{"compound": "PbBrI", "space_group": "R3m", "system": "sheet, 2 layers", "method": "vdW-DF-cx", "remark": "doubtful", "electron affinity [eV]": 3.9}
{"compound": "Nb3N5", "space_group": "Cmcm, No. 63", "method": "DFT (PBEsol)", "computed band gap [eV]": 0.7}
{"compound": "GaAlO3", "space_group": "R-3, No. 148", "system": "(11-20) facet, slab thickness = 9.9 Å", "method": "DFT (PBE)", "surface energy [J/m²]": 1.6}
{"compound": "AlInSb2", "space_group": "P-4m2, No. 115", "method": "DFT (LDA)", "remark": "doubtful: it includes the strain energy of another functional's geometry", "energy of mixing from AlSb and InSb in the F-43m structure [meV/atom]": 6.313}
{"compound": "palladium silicide", "space_group": "P-62m, No. 189", "method": "DFT (r2SCAN)", "remark": "doubtful: it includes the strain energy of another functional's geometry", "energy of formation [eV per atom]": -0.7, "observed": "formation enthalpy = -240 kJ/mol (298 K)"}
{"compound": "Ni2AlSb", "space_group": "Pmm2, No. 25", "system": "(110) facet, slab thickness = 7.2 Å", "method": "DFT (PBE)", "work function [eV]": 4.4}
{"compound": "Ti2CSn MAX phase", "system": "Ta_Ti, dopant: Ta, 25%", "method": "AM05", "density of states within about 0.4 eV of the Fermi level [states/eV per atom]": 0.484}
{"compound": "Pb4SSe3", "space_group": "R-3m, No. 166", "system": "Sb_Se (site 1 of 2), 1 out of 12", "method": "DFT (LDA)", "substitution energy [eV]": 1.6}
{"compound": "HfScN2", "space_group": "P4/mmm, No. 123", "method": "DFT (PBEsol)", "volume [Å³ per atom]": 11}
{"compound": "NbWS4", "space_group": "Pmmn, No. 59", "system": "Va_W×, relative to the pure elements, supercell of 24 atoms", "method": "DFT (PBE)", "remark": "doubtful: it includes the strain energy of another functional's geometry", "defect formation energy [eV]": 5.2}
{"compound": "indium monotelluride", "space_group": "R3m, No. 160", "system": "freestanding sheet, 1-layer slab", "method": "DFT (LDA)", "electron affinity [eV]": 4.2}
{"compound": "Ni2Ga3", "space_group": "P-3m1, No. 164", "system": "(0001) facet, slab thickness = 14.8 Å", "method": "DFT (PBE)", "mean distance to the nearest neighbour [Å]": 2.455, "distance between the film's outermost nuclei [Å]": 13.36, "shortest distance between two atoms [Å]": 2.412}
{"compound": "Cu5ZnS4Te2", "space_group": "P3m1, No. 156", "system": "Bi_Te (5-fold site), 1 out of 6", "method": "DFT (PBE)", "substitution energy [eV]": 0.5}
{"compound": "BaRh2AsP", "space_group": "I4mm", "system": "(100) surface, 5.9 Å film", "method": "PW91", "work function [eV]": 3.5}
{"compound": "Zn2SnGeO6", "space_group": "R3, No. 146", "system": "Zn_Ge×, relative to the pure elements, supercell of 40 atoms", "method": "DFT (PBE)", "defect formation energy [eV]": 3.9}
{"compound": "Sc4InN5", "space_group": "C2/m", "system": "(100) surface, 9.2 Å film", "method": "MACE-MPA-0 (machine-learned potential)", "surface energy [J/m²]": 2.7}